PET-OMAD-S (machine-learned potential) gives Zr4CN2 (Imma) an energy of mixing from Zr4N3 and Zr4C3 in the Cmmm structure of -7.661 meV/atom.